{"formula": "amorphous InGaZnO4 with a low mass density of 5.53 g cm⁻³", "case": "Zn atom (neighbours O at 1.95, 1.96, 1.98 and 2.09 Å; nearest metal Zn at 2.89 Å; 2.54 Å from the defect) at interstitial H (charge +1; as a hydroxyl; nearest metals Zn at 2.5 Å, In at 2.6 Å, Zn at 2.6 Å, Ga at 2.7 Å and Zn at 2.9 Å)", "xc": "r2SCAN", "remark": "such values missed their lab check; a learned potential made the glass; the structure isn't a minimum in HSE06; includes a lasting rearrangement of the glass", "C_Q(⁶⁷Zn) [MHz]": 26.0, "electric field gradient asymmetry parameter": 0.77}